First-principles data

HfSn2Se6, isolated sheet, biaxial strain ε∥ = +0.75%
functional: revPBE
EA: 5.28 eV

molybdenum(IV) telluride, isolated sheet
functional: PW91
EA: 3.87 eV

Sc2Se2Te, isolated sheet
functional: DFT (PBE)
EA: 4.54 eV

WSSe, isolated sheet, biaxial strain ε∥ = +3%
functional: DFT (PBEsol)
remark: doubtful
EA: 3.80 eV

hafnium(IV) selenide, isolated sheet
functional: HSEsol
EA: 4.89 eV

dibismuth tritelluride, isolated sheet, biaxial strain ε∥ = +1%
functional: HSE06@PBE
EA: 4.48 eV

GeSSe, sheet, -0.8% biaxial strain in its plane
functional: RPBE+D3
remark: doubtful
EA: 5.36 eV

Cd2PI, isolated sheet, using the Cd2AsI cell parameters
functional: DFT (PBE)
remark: doubtful
EA: 3.92 eV